Simulation summary

monoclinic VTe₂ (space group C2/m, monoclinic), atomically thin sheet, 2-layer | r²SCAN+D3(BJ) | density of states within about 0.2 eV of the Fermi level 0.499 states/eV per atom | spin polarisation near the Fermi level 63.44 % | largest spin moment on one atom 1.801 μB
Sc₂ZrGa₂, (101)-oriented film, film thickness ~12 Å, plane indexed on the ordered lattice | HSE06 | density of states within about 0.2 eV of the Fermi level 0.677 states/eV per atom
B2 TmCd | r2SCAN | density of states within about 0.2 eV of the Fermi level 3.915 states/eV per atom | mean Fermi velocity 1.075 10⁵ m/s | spin polarisation near the Fermi level -86.49 % | largest spin moment on one atom 1.500 μB
WPt₃Ni, (010)-oriented film, film thickness ~14 Å, plane indexed on the ordered lattice | TASK | density of states within about 0.2 eV of the Fermi level 0.806 states/eV per atom
Mg5La2Sc (space group I4/mmm) | PBEsol | density of states within about 0.2 eV of the Fermi level 0.970 states/eV per atom
MnP-type WP, (0 1 0) surface, 6.5 Å slab | r²SCAN+SOC | density of states within about 0.2 eV of the Fermi level 0.501 states/eV per atom
Li2CdGe (space group Fm-3m), (110) surface, 9.0 Å film | PBEsol | density of states within about 0.2 eV of the Fermi level 0.253 states/eV per atom
ZrAg₄ (space group Immm, orthorhombic), (0 0 1) surface, 21.8 Å slab | SCAN+rVV10 | density of states within about 0.2 eV of the Fermi level 0.424 states/eV per atom